compound & space group & case & method & remark & result & experimental value \\
\hline
zinc-blende CdTe & F-43m, cubic & Bi substitutional on Te (Bi_Te) & HSE06 & spin-orbit coupling matters here, and is left out; not checked against measurements & ε(0/+) − E_v 0.14 eV; E_c − ε(0/+) 1.44 eV; ε(-/0) − E_v 0.60 eV; E_c − ε(-/0) 0.98 eV & CdTe (F-43m): defect level above the valence band 0.3 eV (single crystal, for Bi, acceptor, presumed Te site), defect level above the valence band 0.3 eV (single crystal, for Bi, acceptor, presumed Bi on Te site) \\
HfO2 & Pca2_1, orthorhombic & Ta substitutional on Hf complexed with an Y substitutional on Hf (Ta_Hf–Y_Hf), charge -1, spin 1/2, about C1 symmetry, nucleus: Y with 7 O at 2.19 to 2.35 Å, part of the defect, 3.7 Å from the atom with the most spin & DD-PBE0 on HSE06 geometries & hardly checked against measurements for such a metal; the electron may be partly the host's own; the isotropic part lacks core polarization & ⁸⁹Y isotropic hyperfine coupling constant -0.19 MHz; axial component b of the ⁸⁹Y hyperfine tensor (where A∥ = a + 2b) -0.09 MHz & - \\
(Be, Sn)-codoped AlN in the rocksalt structure (16.7% and 16.7% of cation sites, respectively) & - & relaxed lattice parameters and positions (zero stress), one Al32Be8Sn8N48 SQS, no configurational averaging & HSE06 on r2SCAN+rVV10 geometries & this method missed its lab check & calculated band-gap energy (counting any defect levels) 4.17 eV & - \\
rutile GeO2 & P42/mnm & Cr on Ge's site, charge -1, spin 3/2, about D2h symmetry, nucleus: Ge with 6 O at 1.84 to 1.92 Å, 3.43 Å from the atom with the most spin, mean of 4 alike & HSE06 & the isotropic part lacks core polarization & a_iso(⁷³Ge) -1.09 MHz; ⁷³Ge dipolar hyperfine constant T (A∥ = a_iso + 2T) -0.10 MHz & - \\
cubic diamond (C) & - & substitutional Ru atom (Ru_C), charge -1, spin 1/2, about C3v symmetry, nucleus: C with 3 C at 1.49 to 1.50 Å and 1 Ru at 1.81 Å, 1.81 Å from the atom with the most spin & HSE06 & - & ¹³C isotropic hyperfine parameter a_iso 56.1 MHz; ¹³C anisotropic hyperfine parameter b (A∥ = a + 2b) 27.6 MHz; ∫(ρ↑ − ρ↓) dV over the atom's Voronoi cell 0.221 electrons; l = 0 projected spin population in the atom's PAW sphere 0.012 electrons; l = 1 component of the spin population in the atom's PAW sphere 0.134 electrons & - \\
clean rutile TiO2(110) surface & - & ligand transfer O* + MoF6 → O-MoF5* + F*, which hands F to a top Ti atom (originally bonded to 5 O), simulation cell with a 1.15 nm² cross-section parallel to the surface & r2SCAN+rVV10 & not checked against measurements; sensitive to the slab's thickness & reaction energy referenced to the separated reactants -1.80 eV; reaction energy ΔE = E(product) − E(separated reactants), most favorable site found -2.12 eV & - \\
Ga-Zn-O in the amorphous phase (Ga:Zn at. ratio 1:1) & - & Zn atom (bonded to 4 O; 3.57 Å from the defect) at an O vacancy with one H 2.2 Å away (charge -1; as H on metal; the missing O was bonded to 2 Ga and 2 Zn; the metals nearest to the vacant site are Ga at 1.4 Å, Ga at 1.6 Å, Zn at 2.1 Å, Zn at 2.6 Å and Zn at 2.7 Å) & LAK on r2SCAN geometries & such values missed their lab check; a learned potential made the glass; metals trap two of the electrons & C_Q(⁶⁷Zn) -13.1 MHz & - \\
wurtzite AlN & P6_3mc, hexagonal & Li substitutional on Al complexed with a Li substitutional on Al (Li_Al–Li_Al), charge-state-specific ground-state geometry & DD-r2SCAN & the pair may not be bound; not checked against measurements & lowest eigenvalue of the elastic dipole tensor in charge state -3, with the Fermi level at the VBM (positive for lattice expansion) -11.0 eV; middle principal elastic dipole moment at charge -3, Fermi level at VBM (sign convention: positive expands the crystal) 24.6 eV; highest principal component of the elastic dipole tensor, P_max (charge state -3, Fermi level at the valence band maximum, positive for expansion of the host) 25.0 eV & - \\
transition state 1 in the aqueous-phase Zr–O scission of the ZrO2 model cluster Zr(OH)2F-OZr(OH)3 by H3PO4 & - & 3 further explicit waters, etchant at 1 mol/L, a path on which the metal first binds the new group; at this point: Zr-O forms & B3LYP-D4/C-PCM & - & Zr–O distance to the leaving group 1.980 Å; modulus of the imaginary frequency ω_i 89 cm-1; forming Zr–O bond distance 3.046 Å; entering group–reaction centre–leaving group angle 73 ° & - \\
HfSiO4 & I41/amd & Al on Si's site next to F on O's site, charge -1, spin 1/2, about Cs symmetry, nucleus: O with 1 Si at 1.60 Å and 2 Hf at 2.14 to 2.18 Å, 2.14 Å from the atom with the most spin & PBEsol on HSE06 geometries & this charge is never the stable one & isotropic hyperfine parameter a for ¹⁷O 6.69 MHz; axial component of the ¹⁷O hyperfine tensor, (A∥ − A_iso)/2 -1.47 MHz; ∫(ρ↑ − ρ↓) dV over the atom's Voronoi cell 0.038 electrons & - \\
elementary step Si3H8* → SiH3SiH2SiH2* + H* on RuSi(110) (CsCl structure, Ru/Si termination) precovered with 7.2 Cl nm⁻² & - & 0.97 nm² of surface per periodic cell & RPBE//rev-vdW-DF2 & the barrier may be too high, as the path starts above the reactants' lowest state; the saddle has no imaginary mode on a rigid slab; the surface itself rearranges; the layer rearranges into a higher form than its reference, and a lower one may exist; the clean surface was searched harder than the layer; the saddle is mainly another motion than the bond's breaking; the top lies below the separated reactants or products & ΔΔE_TS (covered − clean, each vs. gas phase) 2.47 eV & - \\
glassy GeSe2 & - & one Xe atom, saddle-point configuration at one amorphous cell's bottleneck, nearest atom 2.04 Å from the bottleneck center in the gas-free matrix, minimum penetrant–matrix distance Xe–Se 3.29 Å & r2SCAN+rVV10 & a learned potential made the glass; the top is approximate, as no saddle converged & largest harmonic wavenumber of the guest species with the host immobilized 110 cm-1; guest harm. vib. freq. (2nd highest, glass fixed) 70 cm-1 & - \\
interstitial O near the interface of amorphous HfO2 on amorphous In3GaZn2O8 & - & 4.3 Å into the amorphous In3GaZn2O8 from interface 2, bonded to 1 In + 2 O at charge +2, bonded to 3 In + 1 Zn at charge -2 & HSE06 & one site in one model; a metastable level; not converged with the cell's size; its depth differs with its charge; this method missed its lab check; includes rebonding & ΔQ between the relaxed geometries of charge states +2 and +1 12.4 amu^½ Å & - \\
loss of one H atom from adsorbed N2H4 to the Ir(211) surface, leaving NH2NH* and H*, at a fluorine precoverage of 12.8 atoms per nm² & - & 1.09 nm² of surface per periodic cell & rev-vdW-DF2 & this method missed its lab check on clean surfaces' barriers; the layer rearranges into a higher form than its reference, and a lower one may exist & intrinsic activation energy of the surface step, from the adsorbed reactant 1.73 eV & - \\
4H-SiC & P63mc & Al on Si's site next to interstitial H, on the quasi-cubic site of Si, net spin 1 μB at charge -1 and 0 μB at charge -2 & HSE06 & one charge is never the lowest (negative U); the pair isn't bound at some charges; such values missed their lab check & reorganization energy in charge state -1, from the optimized geometry of charge state -2 0.68 eV; HR factor, q = -1, starting at the q = -2 geometry 9.8; effective vibrational energy ħΩ of the charge -1 state along the -1/-2 configuration coordinate 64 meV; reorganization energy in charge state -2, from the optimized geometry of charge state -1 0.82 eV; HR factor, q = -2, starting at the q = -1 geometry 10; effective vibrational energy ħΩ of the charge -2 state along the -1/-2 configuration coordinate 76 meV & - \\
the reaction AlCl3* → AlCl2* + Cl* on Al/Sc-terminated Al3Sc(111) precovered with 4.3 N(CH3)2 per nm² & - & 1.16 nm² cell & harmonic transition-state theory on r2SCAN+rVV10//rev-vdW-DF2 & the same calculation in rev-vdW-DF2 missed its lab check on clean surfaces' barriers; the layer rearranges into a higher form than its reference, and a lower one may exist; the saddle has no imaginary mode on a rigid slab; the surface itself rearranges; may be too fast, as any rise to the separated fragments isn't counted & log10 k_f(200 °C) in s⁻¹ 7.2; log10 k_f(300 °C) in s⁻¹ 8.0; log10 k_f(400 °C) in s⁻¹ 8.6 & - \\
surface-hydroxylated (0001) α-Al2O3 (areal density of bridging OH = 15.3 nm⁻²) & - & Zr atom (in Cl2Zr; bonded to 2 Cl, and to 3 O of the surface) of the adsorbed product of the step O-H* + O-ZrCl3* → (O)2ZrCl2* + HCl (earlier: ZrCl4 binds at O-H and loses Cl as HCl), at a coverage of 0.73/nm² & r2SCAN+rVV10 & the product may have lower forms & Zr-Cl bond length (min) 2.48 Å; longest Zr–Cl bond length 2.50 Å; shortest adsorbate–surface Zr–O distance 1.91 Å; maximum Zr–O bond distance to the substrate 2.23 Å; height relative to the topmost heavy atom of the surface before adsorption 1.1 Å & - \\
PdSi & Pnma, orthorhombic & freestanding (010) thin film (t = 0.52 nm), 3-layer slab at 300 K, current in the [100] direction & PBEsol + non-self-consistent spin-orbit coupling on rescaled r2SCAN geometries & not checked against measurements & ballistic conductance per unit width G/W 2.40 G₀/nm; specific ballistic conductance G_b/A 0.362 ×10¹⁵ S/m²; Sharvin conductance per unit area relative to the bulk value 0.602; electrical conductivity normalized to the bulk value for the same constant relaxation time 0.279 & - \\
*H2O → *OH + *H on CH2CHCH2*-precovered Rh(111), 3.0 CH2CHCH2* nm⁻² & - & 1.01 nm² of surface per periodic cell & RPBE//rev-vdW-DF2 & it binds differently on the clean surface & ΔΔE_TS (covered − clean, each vs. gas phase) 0.22 eV & - \\
In-Ga-O in the amorphous phase (In:Ga at. ratio 1:5) & - & O atom (bonded to 3 Ga; 3.85 Å from the defect) at interstitial H (charge +1; as a hydroxyl; nearest metals Ga at 2.5 Å, In at 2.6 Å, Ga at 2.6 Å, Ga at 2.7 Å and In at 2.8 Å) & LAK on r2SCAN geometries & such values missed their lab check; a learned potential made the glass & ¹⁷O C_Q 5.48 MHz & - \\
aqueous WO2(OH)-OWO2OH + F⁻ reaction (W–O cleavage, WO3 cluster model) & - & 6 additional explicit water molecules, 1 M etchant, pathway in which the metal first binds the incoming group & ωB97M-V/SMD//B3LYP-D4 & this method missed its lab check; the metal has fewer neighbors than in many solids, so may react far more easily than its film; the metal may hold too few waters; ωB97M-V's barriers on metals are below measured ones; forms with a further bridge, which can be much lower, were left out & ΔG‡ component at 25 °C from the electronic energy in vacuum 56.8 kJ mol⁻¹; continuum solvation contribution to the Gibbs energy of activation at 25 °C 0.2 kJ mol⁻¹; zero-point energy contribution to the Gibbs free energy of activation at 25 °C -8.6 kJ mol⁻¹; thermal enthalpy contribution to the Gibbs free energy of activation at 25 °C -0.1 kJ mol⁻¹; ΔG‡ − ΔH‡ at 25 °C (entropic term, −TΔS‡) -2.4 kJ mol⁻¹ & - \\
amorphous SiO2 with 4.1 OH per nm² & - & band of the antisymmetric Si-C stretch of CH3 bonded to Si (mixed with the skeletal bend at Si bonded to two C and two O; rock of CH3 bonded to Si; one mode per cell) at the reacting site after the step O-H* + SiMe3(OMe) → O-SiMe2(OMe)* + CH4, 1.5 nm² cell & PBEsol & one small patch, and a learned potential made the glass; the product may have lower forms & average bond length for the stretching mode 1.849 Å & - \\
layered hexagonal (held flat) AlN with Mg on 16.7% of the cation sites and Zr on 16.7% of the cation sites & - & clamped to the wurtzite phase's (0001) plane at -1% biaxial strain, one quasi-random Al32Mg8Zr8N48 cell & HSE06 on r2SCAN+rVV10 geometries & not checked against measurements & anion-aligned VBM shift from the wurtzite film 0.89 eV; ΔE_c (conduction-band edge minus that of the wurtzite film, anion-referenced) -0.64 eV & - \\
reactant complex of the gas-phase oxidative addition Cu(acac) + HCl → CuH(acac)Cl & - & singlet; acac: acetylacetonate & ωB97X-D3(BJ) & - & chlorine–hydrogen distance for the bond that the reaction cleaves 1.30 Å; Cl-H MBO (bond broken on reaction) 0.91; Cu-Cl bond distance (bond that forms during the reaction) 2.31 Å; bond order (Mayer) of the Cu–Cl bond formed on going from reactants to products 0.43; Cu-H bond distance (bond that forms during the reaction) 2.43 Å; bond order (Mayer) of the Cu–H bond formed on going from reactants to products 0.00 & - \\